First-principles data

| Crystal | Method | Remark | Energy difference between substitutional S and the most stable state of S there [eV] | Energy of the S–vacancy complex on Cu sites above the most stable S configuration there [eV] | Excess energy of interstitial or interstitialcy S over the most favorable S state there [eV] |
|---|---|---|---|---|---|
| S diffusion along the Σ5 (210)[001] symmetric tilt grain boundary in fcc Cu | RPBE | the same calculation in r2SCAN missed its lab check | 0.00 | 0.33 | 0.29 |